DFT results

Compound	Symmetry	Theory	Remark	Result
HfPtAl	F-43m	r2SCAN	-	formation energy -0.95 eV/atom
Mn2ZnAl	I4/mmm	r2SCAN	the magnetic order is undecided	max. atomic moment 3.20 μB; volume magnetization μ0M 1.32 T; Fermi-level spin polarization magnitude 52 %; magnetic energy difference ΔE = E_other − EFM (lowest-energy other order) 0.0 meV per magnetic atom